First-principles data

With r2SCAN meta-GGA, we obtain for the (100) surface of Mg2InBi [Pmmn] (13.3 Å film) (remark: doubtful: the cells may differ in a second way, such as a distortion that only some of them made, so their differences needn't come from the stated change) a WF of 3.82 eV.